Compound & Space group & System & Theory & Result \\
\hline
zinc-blende Sn0.5Ge0.5 & - & (110) face, 4.3 Å film, hydrogen-capped & DFT-HSE06 & ionization potential (IP) 5.28 eV \\
B32 LiCd & - & (111) face, 7.8 Å film & DFT-PBEsol & electron work function 3.03 eV \\
Na2CO3 & C2/m & B substituting for C, 12.5% B & DFT-r2SCAN & lattice parameter a 8.827 angstrom; b-axis length 5.300 angstrom; c 5.951 angstrom; average distance from the dopant site to its 3 nearest neighbors 1.354 angstrom; ΔV/V (per-atom volumes) 0.581 % \\
monoclinic ordered Ba0.5Ca0.5Sb2 & #6 & neutral antisite calcium on the antimony sublattice (site 1 of 4), 24-atom cell & DFT-PBEsol & DOS within ~0.4 eV of E_F 0.337 states/eV per atom \\